DFT results

## Br₂ClCr, 2D form
PW91 results
largest single-site spin moment (m_max): 3.098 μ_B

## CdMg₈O₁₀Zn (C2/m, no. 12)
PBEsol results
effective mass of electrons: 0.32 m_e

## AlVC2 (P63mc)
PET-OMat-S (machine-learned potential) results
average volume per atom: 12 Å³/atom

## In2GaAl2P5 (Cm)
PBE+D3 results
theoretical maximum bandgap in the neighbourhood of the Fermi energy: 1.470 eV
theoretical gap between the highest occupied and lowest unoccupied levels: 1.470 eV

## Cd (Fm-3m, no. 225), (001) facet, film thickness 9.0 Å
revPBE+D3(BJ) results
work function φ: 3.9 eV
expt.: Cd (A3, P63/mmc): work function 4.1 eV

## beta-NaS (P63/mmc), neutral S-on-Na antisite (site 2 of 2), 32-atom cell, Na-rich
PBE results
remark: doubtful: it includes the strain energy of another functional's geometry
E_f: 4.8 eV

## Au₄Ti (I4/m, no. 87), (001) facet, film thickness 4.0 Å
PBEsol results
surface energy γ: 1.6 J m⁻²

## HfNi₂Sn₂Zr (R3m, no. 160)
PET-OMat-S (machine-learned potential) results
bulk modulus B: 121 GPa

## wurtzite CdSe (P6₃mc, no. 186), (10-10) facet, film thickness 7.6 Å
LDA results
ionisation energy: 6.0 eV
expt.: CdSe (wurtzite, P63mc): ionisation energy 6.62 eV (photothreshold)

## Pd₂S₃Te (P2₁, no. 4), (001) facet, film thickness 6.2 Å
PBE results
remark: doubtful: the cells may differ in a second way, such as a distortion that only some of them made, so their differences needn't come from the stated change
average distance from each atom to its closest neighbor: 2.339 angstrom
extent of the slab's atomic coordinates along the surface normal: 5.239 angstrom
minimum nearest-neighbour distance: 2.177 angstrom

## hexagonal K₃Sb, (0001) facet, film thickness 16.0 Å
LDA results
E_vac − E_CBM: 2.1 eV
expt.: K3Sb (hexagonal, P63/mmc): electron affinity 1.6 eV (n-type)

## CdMnTe₂ (P-3m1, no. 164)
LDA results
magnetization M: 1.1 Bohr magnetons per atom